First-principles data

## low-density amorphous InGaZnO$_4$ (5.24 g/cm³), In atom (bonded to 5 O; 3.67 Å from the defect) at interstitial H (charge -1; as a hydroxyl; nearest metals Ga at 2.4 Å, Zn at 2.5 Å, Ga at 3.1 Å, Ga at 3.6 Å and Zn at 3.6 Å)
DFT (r2SCAN) results
remark: not checked against measurements; a learned potential made the glass; it may ionize in a larger cell; metals trap two of the electrons, and in HSE06 such forms are almost never as stable as charge +1; includes a lasting rearrangement of the glass; without the cell's charged background, about 0.2 eV higher per unit of positive charge; with the core hole its sign may differ
initial-state In 1s core-level shift (CLS) from the mean In binding energy in the defect-free film: 0.02 eV
initial-state In 1s core-level binding energy shift relative to the same atom in the defect-free structure: -0.18 eV